r2SCAN+rVV10 run on Sc6NiGa2 (space group P-62m), neutral antisite Ga on the Sc sublattice (13-fold site), 27 atoms/cell finished: density of states within about 0.4 eV of the Fermi level = 0.751 states/eV per atom, spin polarisation near the Fermi level = 30.78 %, largest spin moment on one atom = 0.400 μB
r2SCAN+D3(BJ)-ATM run on V3Mo2Ru (space group Cmmm) finished: density of states within about 0.4 eV of the Fermi level = 0.570 states/eV per atom
DFT (LDA) run on Pb3Sn3SSe5 (space group P3m1), neutral Pb vacancy (site 2 of 3), 36 atoms/cell finished: computed gap between filled and empty levels = 0.000 eV
DFT (r2SCAN) run on rutile hafnium dioxide finished: lattice constant a = 4.816 Å, lattice constant c = 3.206 Å, density = 9.399 g/cm³, mean distance to the nearest neighbour = 2.078 Å, shortest distance between two atoms = 2.078 Å [expt.: HfO2 (phase not stated): density 10.108 g/cm³ (X-ray diffraction)]